Computed values

CuAuLu<sub>2</sub> (space group Pmc2<sub>1</sub>)
functional: hybrid DFT (HSE06)
formation enthalpy: -0.58 eV/atom

ordered HfSe<sub>1.5</sub>Te<sub>0.5</sub> (space group P3m1)
functional: rMS-RPBEl
average DOS within approximately ±0.4 eV of the Fermi level: 0.187 states/eV per atom

Sc8Ru6CoRh (space group Cmmm)
functional: SOGGA
average DOS within approximately ±0.4 eV of the Fermi level: 0.856 states/eV per atom

CsI<sub>2</sub>Br (001) (space group Pnma), slab thickness = 14.5 Å
functional: PBEsol+D3(BJ)
calculated direct gap E<sub>g</sub>,dir: 1.982 eV

ordered PdAl<sub>0.875</sub>Ga<sub>0.125</sub> (space group Cmmm), intermediate defect pair
functional: HSEsol
remark: doubtful: it includes the strain energy of another functional's geometry
binding energy E<sub>b</sub> of the defect pair (negative for attraction): 0.002 eV

Ga<sub>3</sub>CoLa<sub>3</sub>Ge<sub>2</sub> (10-10) (space group P-62m), slab thickness = 12.4 Å
functional: hybrid DFT (HSE06)
remark: doubtful: it includes the strain energy of another functional's geometry
specific surface energy: 0.97 J/m²

RuPdGaAl (space group Pmmm)
functional: rev-vdW-DF2
average DOS within approximately ±0.4 eV of the Fermi level: 0.322 states/eV per atom

Mo<sub>3</sub>S<sub>3</sub>I (space group R-3), Se dopant on an I site (SeI), site fraction 1/4
functional: r2SCAN-L
average DOS within approximately ±0.4 eV of the Fermi level: 0.625 states/eV per atom

NiNbTa (100) (space group Fddd), slab thickness = 3.8 Å
functional: MACE-MPA-0 (machine-learned potential)
specific surface energy: 2.31 J/m²

Nb3Bi (space group Pm-3n), Sb substituting for Bi, 1 in 8
functional: DFT-PBEsol
ΔE<sub>sub</sub>: -1.21 eV

Pd<sub>2</sub>Ta (space group Fmmm)
functional: DFT-PBEsol
remark: doubtful: it relaxed to a cell whose proportions differ from the given one's by over 8%
calculated energy band gap: 0.00 eV

Ag<sub>8</sub>Ni (110) (space group I4/mmm), slab thickness = 18.0 Å
functional: DFT (r2SCAN)
average DOS within approximately ±0.2 eV of the Fermi level: 0.322 states/eV per atom

Ga<sub>3</sub>Sc<sub>4</sub>Ge (space group Pmm2), neutral antisite Sc on the Ga sublattice (ScGa) (site 1 of 3), pure-element reservoirs, 32-atom supercell
functional: hybrid DFT (HSE06)
remark: doubtful: it includes the strain energy of another functional's geometry
formation energy: 2.57 eV

KInW2O8 (space group P-3m1), neutral He interstitial, 36-atom cell
functional: hybrid DFT (HSE06)
calculated widest gap in the density of states around E<sub>F</sub>: 6.368 eV
calculated HOMO-LUMO energy gap ΔE<sub>HL</sub>: 6.368 eV

Ni<sub>3</sub>Co<sub>5</sub>B<sub>4</sub> (space group Amm2)
functional: MACE-MPA-0 (machine-learned potential)
cell volume per atom: 8.7 Å3/atom

Ga<sub>3</sub>InRh<sub>4</sub>Zr<sub>4</sub> (space group Imm2)
functional: hybrid DFT (HSE06)
remark: doubtful: it includes the strain energy of another functional's geometry
ΔH<sub>mix</sub> relative to ZrRhGa (P-6m2) and ZrRhIn (P-6m2): 5.709 meV/atom

PdSe2 (space group Pa-3), Sb substituting for Pd, 1 in 8
functional: DFT-PBEsol
average DOS within approximately ±0.4 eV of the Fermi level: 0.549 states/eV per atom

Pb<sub>2</sub>Cs<sub>2</sub>I<sub>3</sub>Br<sub>3</sub> (space group Pmc2<sub>1</sub>)
functional: revTPSS
remark: doubtful: it includes the strain energy of another functional's geometry
ΔH<sub>mix</sub> relative to CsPbBr<sub>3</sub> (Pnma) and CsPbI<sub>3</sub> (Pnma): 10.85 meV/atom

VNbTa<sub>2</sub>N<sub>4</sub> (space group Pmm2), O dopant on a N site (O<sub>N</sub>) (next to 1 Nb, 3 Ta and 2 V), site fraction 1/16
functional: MS1
remark: doubtful: it includes the strain energy of another functional's geometry
ΔE<sub>sub</sub>: -1.11 eV

ZrLi<sub>2</sub>Na<sub>2</sub>S<sub>3</sub>O (space group Cm)
functional: DFT-PBEsol
cell volume per atom: 17.5 Å3/atom

Au<sub>3</sub>BaSi (11-20) (space group R3m), slab thickness = 10.1 Å
functional: DFT-PBEsol
remark: doubtful: the cells may differ in a second way, such as a distortion that only some of them made, so their differences needn't come from the stated change
average DOS within approximately ±0.2 eV of the Fermi level: 0.515 states/eV per atom

Zr2PdAu (space group P4/mmm), neutral Au-on-Pd antisite, 32-atom cell
functional: MVS
average DOS within approximately ±0.4 eV of the Fermi level: 0.987 states/eV per atom

HfSTe (space group P21/m)
functional: r2SCAN+D3(BJ)
lattice parameter a: 6.558 angstrom
unit-cell parameter b: 3.809 angstrom
length of lattice vector c: 6.692 angstrom

CuNO<sub>3</sub> (space group R-3c), Cd dopant on a Cu site (CdCu), site fraction 1/8
functional: DFT (LDA)
remark: doubtful: it includes the strain energy of another functional's geometry
ΔE<sub>sub</sub>: -0.37 eV